According to r2SCAN, Yb<sub>3</sub>PbB in Pm-3m, no. 221 has a density of 9.75 g/cm³, an energy above competing phases of 221 meV/atom, a cohesive energy of 3.33 eV/atom and a states at Fermi level of 1.84 per eV per atom.

At the r2SCAN level, W<sub>8</sub>Os<sub>2</sub>C<sub>7</sub> in R-3m, no. 166 shows a density of 16.92 g/cm³, an energy above competing phases of 64 meV/atom, a cohesive energy of 7.93 eV/atom and a states at Fermi level of 0.26 per eV per atom.

At the r²SCAN+rVV10 level, chalcopyrite MgSiAs<sub>2</sub> shows a density of 3.62 g/cm³, an energy above competing phases of -21 meV/atom and a cohesive energy of 3.60 eV/atom.

At the r²SCAN+rVV10 level, NaFe<sub>2</sub>VS<sub>4</sub> in Cm, no. 8 shows a density of 3.04 g/cm³ and a cohesive energy of 4.42 eV/atom.

According to r2SCAN, Sc<sub>2</sub>NiAs in Fm-3m, no. 225 has a density of 5.47 g/cm³, an energy above competing phases of 353 meV/atom, a cohesive energy of 4.57 eV/atom and a states at Fermi level of 0.98 per eV per atom.

At the r2SCAN level, AgYMgTe3 in R3m shows a density of 5.13 g/cm³, an energy above competing phases of 19 meV/atom and a cohesive energy of 3.65 eV/atom.

According to r2SCAN, BaPdPb6 in I4/m has a density of 9.59 g/cm³, an energy above competing phases of 67 meV/atom, a cohesive energy of 3.17 eV/atom and a states at Fermi level of 0.38 per eV per atom.

According to PBE, CsCuO in Cmcm, no. 63 has a density of 4.30 g/cm³, an energy above competing phases of -64 meV/atom and a cohesive energy of 3.42 eV/atom.

At the r2SCAN level, TiCoB in P-62m, no. 189 shows a density of 6.44 g/cm³, an energy above competing phases of 17 meV/atom, a cohesive energy of 5.88 eV/atom and a states at Fermi level of 0.27 per eV per atom.

According to r2SCAN, Cs<sub>2</sub>SrCaBi<sub>2</sub> in P2<sub>1</sub>/m, no. 11 has a density of 5.08 g/cm³, an energy above competing phases of 45 meV/atom and a cohesive energy of 2.51 eV/atom.

At the r2SCAN level, Mn<sub>2</sub>Ir<sub>2</sub>Al in I4/mmm, no. 139 shows a density of 12.46 g/cm³, a cohesive energy of 5.50 eV/atom and a states at Fermi level of 0.244 per eV per atom.

According to PBE, LiBeF<sub>3</sub> in Ibam, no. 72 has a density of 1.91 g/cm³, an energy above competing phases of 3 meV/atom and a cohesive energy of 4.92 eV/atom.

According to r2SCAN, TaBe<sub>2</sub>C<sub>2</sub> in I4/mmm, no. 139 has a density of 9.18 g/cm³, an energy above competing phases of 505 meV/atom, a cohesive energy of 6.10 eV/atom and a states at Fermi level of 0.28 per eV per atom.

According to r2SCAN, Li3CaMnN3 in R-3 has a density of 3.04 g/cm³, an energy above competing phases of -25 meV/atom and a cohesive energy of 3.86 eV/atom.

According to r2SCAN, AgAsSe<sub>2</sub> in C2/c, no. 15 has a density of 6.11 g/cm³, an energy above competing phases of 35 meV/atom and a cohesive energy of 2.81 eV/atom.

According to r2SCAN, Lu7Pt3 in P63mc has a density of 12.20 g/cm³, an energy above competing phases of 43 meV/atom, a cohesive energy of 5.64 eV/atom and a states at Fermi level of 1.09 per eV per atom.

According to r²SCAN+rVV10, scheelite-type PbMoO<sub>4</sub> has a density of 6.92 g/cm³, an energy above competing phases of -95 meV/atom and a cohesive energy of 5.42 eV/atom. Experimentally, PbMoO4 (I41/a) has a density of 6.9 g/cm³ (tetragonal, single crystal, 293 K).

At the r²SCAN+U level, CrAsO<sub>4</sub> in I4<sub>1</sub>md, no. 109 shows a density of 5.51 g/cm³ and an energy above competing phases of 9 meV/atom.

According to r²SCAN+rVV10, Li2PtF6 in P42/mnm has a density of 5.62 g/cm³, an energy above competing phases of -112 meV/atom and a cohesive energy of 4.00 eV/atom. In the lab, Li2PtF6 (Na2SnF6 type, P21/c) shows a density of 5.41 g/cm³ (X-ray).

At the PBE level, CeRh<sub>3</sub>B<sub>2</sub> in P6/mmm, no. 191 shows a density of 9.68 g/cm³, an energy above competing phases of 0 meV/atom, a cohesive energy of 6.36 eV/atom and a states at Fermi level of 0.76 per eV per atom.

At the PBE level, LuSc<sub>2</sub>Ni<sub>4</sub>Sb<sub>3</sub> in P3m1, no. 156 shows a density of 7.87 g/cm³, an energy above competing phases of 85 meV/atom, a cohesive energy of 4.66 eV/atom and a states at Fermi level of 0.23 per eV per atom.

At the PBE level, Au<sub>4</sub>In in I4/m, no. 87 shows a density of 16.01 g/cm³, a cohesive energy of 2.99 eV/atom and a states at Fermi level of 0.30 per eV per atom.

According to r2SCAN, tetragonal perovskite SrSnO<sub>3</sub> has a density of 6.38 g/cm³, an energy above competing phases of 7 meV/atom and a cohesive energy of 5.19 eV/atom. Experimentally, SrSnO3 (orthorhombic, Pnma) has a density of 6.56 g/cm³ (powder, X-ray density).

At the r2SCAN level, Rb<sub>3</sub>P in Fm-3m, no. 225 shows a density of 3.34 g/cm³, an energy above competing phases of 38 meV/atom and a cohesive energy of 1.65 eV/atom.

At the r²SCAN+U+rVV10 level, TiBr<sub>3</sub> in P-1, no. 2 shows a density of 4.17 g/cm³. As measured, TiBr3 (phase not stated) has a density of 4.4 g/cm³.

At the r²SCAN+rVV10 level, TlCuTe4 in P212121 shows a density of 6.99 g/cm³, an energy above competing phases of 21 meV/atom and a cohesive energy of 2.83 eV/atom.

According to r2SCAN, Ac<sub>2</sub>CuTcO<sub>6</sub> in P2<sub>1</sub>/c, no. 14 has a density of 9.05 g/cm³, an energy above competing phases of -16 meV/atom and a cohesive energy of 6.00 eV/atom.

At the r²SCAN+rVV10 level, TaI5 in C2/m shows a density of 5.81 g/cm³, an energy above competing phases of -88 meV/atom and a cohesive energy of 3.13 eV/atom. Experiment gives TaI5 (orthorhombic) a density of 5.8 g/cm³ (299 K).

At the r²SCAN+D4 level, 2H-WSe<sub>2</sub> shows a density of 8.37 g/cm³ and an energy above competing phases of 22 meV/atom. As measured, it has a density of 9 g/cm³ (hexagonal).

According to r2SCAN, K<sub>3</sub>Cu<sub>3</sub>Sb<sub>2</sub> in R-3m, no. 166 has a density of 4.07 g/cm³, an energy above competing phases of 67 meV/atom and a cohesive energy of 2.71 eV/atom.

At the r2SCAN level, MgB<sub>2</sub>C<sub>2</sub> in P-3m1, no. 164 shows a density of 3.15 g/cm³, an energy above competing phases of 209 meV/atom and a cohesive energy of 5.88 eV/atom.

According to r²SCAN+rVV10, NaCa<sub>2</sub>ScS<sub>4</sub> in Cmmm, no. 65 has a density of 2.67 g/cm³, an energy above competing phases of 16 meV/atom and a cohesive energy of 5.00 eV/atom.